wurtzite GeC (space group P63mc)
functional: MACE-MPA-0 (machine-learned potential)
average volume per atom: 12.4 Å³ per atom

Sn₂Te₃Se (space group R-3m, no. 166)
functional: DFT (r2SCAN)
bulk modulus K: 27 GPa

Hf₂Ta₃C₅ (space group R-3m, no. 166), under uniaxial strain of -0.5% in the [1-100] direction
functional: PET-OMat-S (machine-learned potential)
average volume per atom: 11.7 Å³ per atom

Fe₃MnPtNi (space group P4mm, no. 99), under biaxial strain of -0.75% in the (001) plane
functional: DFT-PBEsol
remark: doubtful
near-Fermi-level density of states (DOS, window half-width ≈ 0.2 eV): 0.867 states/eV per atom
degree of spin polarisation around E_F: -0.58 %
maximum site-projected spin moment: 2.608 μ_B
energy difference ΔE with respect to the unstrained lattice: 1.579 meV per atom
mean in-plane stress (negative in compression): -2.911 GPa

Mn₃Ir (space group P6₃/mmc, no. 194), under uniaxial strain of +1.5% in the [1-100] direction
functional: DFT-PBE
near-Fermi-level density of states (DOS, window half-width ≈ 0.2 eV): 1.105 states/eV per atom
energy difference ΔE with respect to the unstrained lattice: 2.759 meV per atom
uniaxial tensile stress (negative in compression): 5.443 GPa

Mg₃Zn₄O₇ (space group Cm, no. 8), Cm site ordering, fraction of unlike pairs = 52%
functional: PBE0@PBE
computed bandgap: 4.19 eV

Ti₃VO₈ (space group Cm, no. 8), under biaxial strain of -3% in the (001) plane
functional: mBJ
magnetic moment: 0.08 μB per atom

Ba3Sn2O7 (space group I4/mmm)
functional: MACE-MPA-0 (machine-learned potential)
bulk modulus K: 111 GPa

GeHf₅N₈ (space group F-43m, no. 216)
functional: PET-OMAD-S (machine-learned potential)
bulk modulus K: 219 GPa

GeSb₂Se₂Te₂, two-dimensional crystal, +3.6% in-plane biaxial strain
functional: DFT-PBEsol
average nearest-neighbor distance: 2.872 Å
thickness between the outermost atoms: 10.25 Å
shortest Ge–X distance (X in the first shell): 2.677 Å
maximum first-shell bond length around germanium: 2.677 Å

HfZr₂CN₂ (space group I4mm, no. 107)
functional: DFT-PBE
ρ_0λ along c: 19.44 10⁻¹⁶ Ω m²

InGa₃B₄O₁₂ (space group R32, no. 155), under biaxial strain of -1.6% in the (0001) plane
functional: HSE06@PBE
computed direct band gap: 4.515 eV

WSSe, two-dimensional crystal, +0.75% in-plane biaxial strain
functional: GFN1-xTB (tight binding)
computed bandgap: 1.98 eV

CuNiP (space group P-62m)
functional: SevenNet-l3i5 (machine-learned potential)
remark: doubtful: it relaxed to a cell whose proportions differ from the given one's by over 8%; without LO-TO splitting
highest phonon wavenumber at q = 0 (without LO–TO splitting): 344 1/cm

RhCu₃Al₈ (space group C2, no. 5)
functional: DFT-PBE
a: 7.707 Å
unit-cell parameter b: 6.077 Å
unit-cell parameter c: 7.942 Å
ρ: 4.660 g/cm³
average nearest-neighbor distance: 2.516 Å
∠(a, c) of the conventional cell: 102.6 deg

NbTiN₂ (space group P4/mmm, no. 123), under biaxial strain of -2% in the (100) plane
functional: DFT-PBEsol
near-Fermi-level density of states (DOS, window half-width ≈ 0.2 eV): 0.429 states/eV per atom
average v_F: 8.134 10⁵ m/s
energy difference ΔE with respect to the unstrained lattice: 16.41 meV per atom
mean in-plane stress (negative in compression): -12.54 GPa